r2SCAN gives Nb6Mo3Ru (space group P2_1/m, No. 11) a plasma frequency of 5.40 eV, a rms Fermi velocity of 5.62 ×10⁵ m/s, a resistivity times mean free path of 10.2 ×10⁻¹⁶ Ω m², a lowest plasma frequency of 5.03 eV, a highest plasma frequency of 5.75 eV and a resistivity times mean free path along best axis of 9.12 ×10⁻¹⁶ Ω m². r2SCAN gives Ca6Pd5Sn (space group Immm, No. 71) a plasma frequency of 3.38 eV, a rms Fermi velocity of 4.78 ×10⁵ m/s, a resistivity times mean free path of 22.6 ×10⁻¹⁶ Ω m², a lowest plasma frequency of 3.01 eV, a highest plasma frequency of 3.94 eV and a resistivity times mean free path along best axis of 20.3 ×10⁻¹⁶ Ω m². r2SCAN gives K2NpIr3O12 (space group R-3m, No. 166) a plasma frequency of 1.78 eV, a rms Fermi velocity of 2.95 ×10⁵ m/s, a resistivity times mean free path of 50.4 ×10⁻¹⁶ Ω m², a lowest plasma frequency of 0.62 eV, a highest plasma frequency of 2.14 eV and a resistivity times mean free path along best axis of 35.6 ×10⁻¹⁶ Ω m². r2SCAN+rVV10 gives AgSn2GeAs4 (space group I-42m, No. 121) a plasma frequency of 3.31 eV, a rms Fermi velocity of 6.37 ×10⁵ m/s, a resistivity times mean free path of 29.6 ×10⁻¹⁶ Ω m², a lowest plasma frequency of 2.83 eV, a highest plasma frequency of 3.52 eV and a resistivity times mean free path along best axis of 26.9 ×10⁻¹⁶ Ω m². r2SCAN predicts that Sc2Zr3Si4 (space group P2_1/c, No. 14) has a plasma frequency of 2.30 eV, a rms Fermi velocity of 2.57 ×10⁵ m/s, a resistivity times mean free path of 25.3 ×10⁻¹⁶ Ω m², a lowest plasma frequency of 2.20 eV, a highest plasma frequency of 2.40 eV and a resistivity times mean free path along best axis of 23.5 ×10⁻¹⁶ Ω m². r2SCAN gives MgCuSi (space group Imm2, No. 44) a plasma frequency of 5.64 eV, a rms Fermi velocity of 9.42 ×10⁵ m/s, a resistivity times mean free path of 15.3 ×10⁻¹⁶ Ω m², a lowest plasma frequency of 5.20 eV, a highest plasma frequency of 6.35 eV and a resistivity times mean free path along best axis of 11.8 ×10⁻¹⁶ Ω m². r2SCAN gives Hf2ZrNi2AuZn3 (space group Amm2, No. 38) a plasma frequency of 3.56 eV, a rms Fermi velocity of 3.73 ×10⁵ m/s, a resistivity times mean free path of 15.7 ×10⁻¹⁶ Ω m², a lowest plasma frequency of 2.30 eV, a highest plasma frequency of 5.11 eV and a resistivity times mean free path along best axis of 8.31 ×10⁻¹⁶ Ω m². r2SCAN predicts that NbFe2 (space group Fd-3m, No. 227) has a plasma frequency of 4.19 eV, a rms Fermi velocity of 2.91 ×10⁵ m/s, a resistivity times mean free path of 8.81 ×10⁻¹⁶ Ω m² and a spin polarisation of current of 19 %. r2SCAN+rVV10 gives Nb3WS8 (space group R3m, No. 160) a plasma frequency of 1.53 eV, a rms Fermi velocity of 1.88 ×10⁵ m/s, a resistivity times mean free path of 50.4 ×10⁻¹⁶ Ω m², a lowest plasma frequency of 0.60 eV, a highest plasma frequency of 1.83 eV and a resistivity times mean free path along best axis of 34.8 ×10⁻¹⁶ Ω m². r2SCAN gives ordered In0.2Ga0.4Al0.4 (space group P4/mbm, No. 127) a plasma frequency of 8.95 eV, a rms Fermi velocity of 12.3 ×10⁵ m/s, a resistivity times mean free path of 8.03 ×10⁻¹⁶ Ω m², a lowest plasma frequency of 7.84 eV, a highest plasma frequency of 10.83 eV and a resistivity times mean free path along best axis of 5.91 ×10⁻¹⁶ Ω m². r2SCAN predicts that Pt7Cu4 (space group P1, No. 1) has a plasma frequency of 2.60 eV, a rms Fermi velocity of 1.87 ×10⁵ m/s, a resistivity times mean free path of 16.4 ×10⁻¹⁶ Ω m², a lowest plasma frequency of 2.29 eV, a highest plasma frequency of 2.85 eV and a resistivity times mean free path along best axis of 14.5 ×10⁻¹⁶ Ω m². r2SCAN predicts that Cr3MnIr12 (space group P4/mmm, No. 123) has a plasma frequency of 5.72 eV, a rms Fermi velocity of 5.05 ×10⁵ m/s, a resistivity times mean free path of 8.35 ×10⁻¹⁶ Ω m², a lowest plasma frequency of 5.02 eV, a highest plasma frequency of 6.04 eV and a resistivity times mean free path along best axis of 7.42 ×10⁻¹⁶ Ω m². r2SCAN+U predicts that KMn8O16 (space group P-1, No. 2) has a plasma frequency of 0.80 eV, a rms Fermi velocity of 1.14 ×10⁵ m/s, a resistivity times mean free path of 91.6 ×10⁻¹⁶ Ω m², a lowest plasma frequency of 0.30 eV, a highest plasma frequency of 1.27 eV and a resistivity times mean free path along best axis of 36.8 ×10⁻¹⁶ Ω m². r2SCAN predicts that V6AuGa (space group Pm-3, No. 200) has a plasma frequency of 2.06 eV, a rms Fermi velocity of 1.41 ×10⁵ m/s and a resistivity times mean free path of 17.8 ×10⁻¹⁶ Ω m². r2SCAN gives MnRu3Al2 (space group Cmmm) a plasma frequency of 4.52 eV, a rms Fermi velocity of 4.54 ×10⁵ m/s, a resistivity times mean free path of 12.6 ×10⁻¹⁶ Ω m², a lowest plasma frequency of 3.48 eV, a highest plasma frequency of 5.61 eV and a resistivity times mean free path along best axis of 8.36 ×10⁻¹⁶ Ω m². r2SCAN gives Ca3Zn8Al3 (space group Immm, No. 71) a plasma frequency of 4.35 eV, a rms Fermi velocity of 5.98 ×10⁵ m/s, a resistivity times mean free path of 16.9 ×10⁻¹⁶ Ω m², a lowest plasma frequency of 3.56 eV, a highest plasma frequency of 5.46 eV and a resistivity times mean free path along best axis of 11.4 ×10⁻¹⁶ Ω m². r2SCAN predicts that Co7Al3 (space group C2/m, No. 12) has a plasma frequency of 5.40 eV, a rms Fermi velocity of 5.06 ×10⁵ m/s, a resistivity times mean free path of 11.1 ×10⁻¹⁶ Ω m², a lowest plasma frequency of 4.97 eV, a highest plasma frequency of 5.92 eV and a resistivity times mean free path along best axis of 8.29 ×10⁻¹⁶ Ω m². r2SCAN predicts that Ca6Pd5Au (space group Immm, No. 71) has a plasma frequency of 4.37 eV, a rms Fermi velocity of 7.69 ×10⁵ m/s, a resistivity times mean free path of 21.5 ×10⁻¹⁶ Ω m², a lowest plasma frequency of 4.33 eV, a highest plasma frequency of 4.41 eV and a resistivity times mean free path along best axis of 20.6 ×10⁻¹⁶ Ω m². r2SCAN predicts that LaSc3Al4 (space group Pmma, No. 51) has a plasma frequency of 2.64 eV, a rms Fermi velocity of 3.13 ×10⁵ m/s, a resistivity times mean free path of 23.8 ×10⁻¹⁶ Ω m², a lowest plasma frequency of 2.40 eV, a highest plasma frequency of 2.94 eV and a resistivity times mean free path along best axis of 20.5 ×10⁻¹⁶ Ω m². r2SCAN predicts that Ba2CaZn3Ge4 (space group P-4m2, No. 115) has a plasma frequency of 3.81 eV, a rms Fermi velocity of 6.22 ×10⁵ m/s, a resistivity times mean free path of 25.6 ×10⁻¹⁶ Ω m², a lowest plasma frequency of 1.02 eV, a highest plasma frequency of 4.61 eV and a resistivity times mean free path along best axis of 17.8 ×10⁻¹⁶ Ω m². r2SCAN gives LaZn2AsN (space group Cmcm, No. 63) a plasma frequency of 5.04 eV, a rms Fermi velocity of 10.8 ×10⁵ m/s, a resistivity times mean free path of 22.1 ×10⁻¹⁶ Ω m², a lowest plasma frequency of 1.49 eV, a highest plasma frequency of 7.19 eV and a resistivity times mean free path along best axis of 11.0 ×10⁻¹⁶ Ω m². r2SCAN gives Sc8Ag2Sn (space group C2/m, No. 12) a plasma frequency of 1.43 eV, a rms Fermi velocity of 1.74 ×10⁵ m/s, a resistivity times mean free path of 44.7 ×10⁻¹⁶ Ω m², a lowest plasma frequency of 1.06 eV, a highest plasma frequency of 1.80 eV and a resistivity times mean free path along best axis of 31.4 ×10⁻¹⁶ Ω m². r2SCAN gives Ag3MnS4 (space group I-42m) a plasma frequency of 1.40 eV, a rms Fermi velocity of 2.23 ×10⁵ m/s, a resistivity times mean free path of 59.7 ×10⁻¹⁶ Ω m², a lowest plasma frequency of 1.36 eV, a highest plasma frequency of 1.48 eV and a resistivity times mean free path along best axis of 56.9 ×10⁻¹⁶ Ω m². r2SCAN gives V2NiPt5 (space group Pbam) a plasma frequency of 3.45 eV, a rms Fermi velocity of 2.66 ×10⁵ m/s, a resistivity times mean free path of 13.1 ×10⁻¹⁶ Ω m², a lowest plasma frequency of 3.25 eV, a highest plasma frequency of 3.63 eV and a resistivity times mean free path along best axis of 12.1 ×10⁻¹⁶ Ω m².